Simulation summary

corundum (Al2O3), Si–Hf defect pair (Si_Al–Hf_Al), charge -1, spin 1/2, about C3 symmetry, nucleus: O with 3 Al at 1.85 to 1.95 Å and 1 Si at 1.87 Å, 1.87 Å from the atom with the most spin, mean of 3 alike / PBEsol on HSE06 geometries (remark: this charge is never the stable one) / isotropic ¹⁷O hyperfine coupling a: -87.2 MHz / axial ¹⁷O hyperfine coupling b (A∥ = a + 2b): -10.8 MHz / quadrupole coupling eQVzz/h of ¹⁷O: 1.84 MHz / net spin on the atom (in its Voronoi cell): 0.081 electrons
hafnium zirconium oxide (HfZrO4) in No. 7, H–Al defect pair (H_i–Al_Hf), polar orthorhombic phase, Hf and Zr in alternate (001) planes, charge +1, spin 1/2, about C1 symmetry, nucleus: O with 2 Hf at 2.06 to 2.13 Å and 1 Zr at 2.19 Å, 2.59 Å from the atom with the most spin / r²SCAN on HSE06 geometries (remark: a lower, rearranged state exists; in a test radical the isotropic part was over 25% off the all-electron value) / isotropic ¹⁷O hyperfine coupling a: -18.0 MHz / axial ¹⁷O hyperfine coupling b (A∥ = a + 2b): -18.7 MHz
zinc oxide (ZnO), N–Cu defect pair (N_O–Cu_Zn), charge -1, spin 1/2, about C3v symmetry, nucleus: O with 3 Zn at 1.95 Å and 1 Cu at 2.04 Å, 2.04 Å from the atom with the most spin, mean of 3 alike / r²SCAN on HSE06 geometries (remark: in a test radical the isotropic part was over 25% off the all-electron value) / isotropic ¹⁷O hyperfine coupling a: -12.6 MHz / axial ¹⁷O hyperfine coupling b (A∥ = a + 2b): -5.80 MHz
tetragonal SrTiO3 in I4/mcm, Os on Ti's site, charge +2, spin 1, about C1 symmetry, nucleus: O with 1 Os at 1.96 Å, 1 Ti at 1.98 Å and 2 Sr at 2.74 to 2.75 Å, 1.96 Å from the atom with the most spin / r²SCAN on HSE06 geometries (remark: some of the distortion may be the host's own; in a test radical the isotropic part was over 25% off the all-electron value) / isotropic ¹⁷O hyperfine coupling a: -5.23 MHz / axial ¹⁷O hyperfine coupling b (A∥ = a + 2b): 3.95 MHz
cubic Y2O3 in No. 206, vacancy–Si defect pair (V_O–Si_Y), charge +2, spin 1/2, on the Y site with 6 O at a mean 2.28 Å, about C1 symmetry, nucleus: O with 4 Y at 2.20 to 2.36 Å, 6.06 Å from the atom with the most spin / DD-PBE0 on HSE06 geometries / isotropic ¹⁷O hyperfine coupling a: -10.4 MHz / axial ¹⁷O hyperfine coupling b (A∥ = a + 2b): -1.39 MHz / quadrupole coupling eQVzz/h of ¹⁷O: -0.74 MHz / net spin on the atom (in its Voronoi cell): 0.010 electrons
monoclinic HfO2 in No. 14, S–Mg defect pair (S_O–Mg_Hf), charge +1, spin 1/2, on the O site with 3 Hf at a mean 2.08 Å, about C1 symmetry, nucleus: O with 4 Hf at 2.12 to 2.37 Å, 3.14 Å from the atom with the most spin / HSE06 hybrid DFT (remark: this charge is never the stable one) / isotropic ¹⁷O hyperfine coupling a: -6.02 MHz / axial ¹⁷O hyperfine coupling b (A∥ = a + 2b): -4.10 MHz / quadrupole coupling eQVzz/h of ¹⁷O: -1.02 MHz / field-gradient asymmetry η: 0.38 / net spin on the atom (in its Voronoi cell): 0.029 electrons / net s spin on the atom (in its PAW sphere): 0.001 electrons
monoclinic ZrO2, Au replacing Zr, charge -2, spin 1/2, about C1 symmetry, nucleus: O with 1 Au at 2.09 Å and 3 Zr at 2.09 to 2.24 Å, 2.09 Å from the atom with the most spin / HSE06 hybrid DFT / isotropic ¹⁷O hyperfine coupling a: -49.5 MHz / axial ¹⁷O hyperfine coupling b (A∥ = a + 2b): -12.6 MHz / quadrupole coupling eQVzz/h of ¹⁷O: -2.83 MHz / field-gradient asymmetry η: 0.14 / net spin on the atom (in its Voronoi cell): 0.075 electrons / net s spin on the atom (in its PAW sphere): 0.006 electrons
magnesium oxide (MgO), vacancy–Li defect pair (V_O–Li_Mg), charge 0, spin 1/2, about C4v symmetry, nucleus: O with 6 Mg at 2.09 to 2.11 Å, 4.66 Å from the atom with the most spin, mean of 4 alike / HSE06 hybrid DFT / isotropic ¹⁷O hyperfine coupling a: -1.30 MHz / axial ¹⁷O hyperfine coupling b (A∥ = a + 2b): -0.14 MHz / quadrupole coupling eQVzz/h of ¹⁷O: -0.05 MHz / net spin on the atom (in its Voronoi cell): 0.001 electrons
ZrSiO4 in No. 141, Y–P defect pair (Y_Zr–P_Si), charge +1, spin 1/2, about Cs symmetry, nucleus: O with 1 Si at 1.60 Å and 2 Zr at 2.15 to 2.30 Å, 2.67 Å from the atom with the most spin, mean of 2 alike / HSE06 hybrid DFT / isotropic ¹⁷O hyperfine coupling a: -3.06 MHz / axial ¹⁷O hyperfine coupling b (A∥ = a + 2b): -9.77 MHz / net spin on the atom (in its Voronoi cell): 0.054 electrons / net s spin on the atom (in its PAW sphere): 0.001 electrons / net p spin on the atom (in its PAW sphere): 0.049 electrons
alpha-quartz SiO2 in No. 154, Hg replacing Si, charge +1, spin 3/2, about C1 symmetry, nucleus: O with 1 Si at 1.62 Å and 1 Hg at 1.93 Å, 2.97 Å from the atom with the most spin / DD-PBE0 on HSE06 geometries (remark: a lower, rearranged state exists; the ground state is unsure) / isotropic ¹⁷O hyperfine coupling a: -4.88 MHz / axial ¹⁷O hyperfine coupling b (A∥ = a + 2b): -2.99 MHz / quadrupole coupling eQVzz/h of ¹⁷O: -7.32 MHz / net spin on the atom (in its Voronoi cell): 0.049 electrons
monoclinic Ga2O3, Zn–Si defect pair (Zn_Ga–Si_Ga), charge +1, spin 1/2, on the Ga site with 4 O at a mean 1.84 Å and the Ga site with 4 O at a mean 1.84 Å, about C1 symmetry, nucleus: O with 3 Ga at 1.87 to 2.01 Å, 2.4 Å from the atom with the most spin / r²SCAN on HSE06 geometries (remark: in a test radical the isotropic part was over 25% off the all-electron value) / isotropic ¹⁷O hyperfine coupling a: -56.8 MHz / axial ¹⁷O hyperfine coupling b (A∥ = a + 2b): -40.3 MHz
bixbyite In2O3 in Ia-3, Hf on In's site next to Mg on In's site, charge +1, spin 1/2, on the In site with 6 O at a mean 2.18 Å and the In site with 6 O at a mean 2.19 Å, about C1 symmetry, nucleus: O with 1 Mg at 2.18 Å and 2 In at 2.19 to 2.29 Å, with the most spin / r²SCAN on HSE06 geometries (remark: in a test radical the isotropic part was over 25% off the all-electron value) / isotropic ¹⁷O hyperfine coupling a: -80.0 MHz / axial ¹⁷O hyperfine coupling b (A∥ = a + 2b): -100 MHz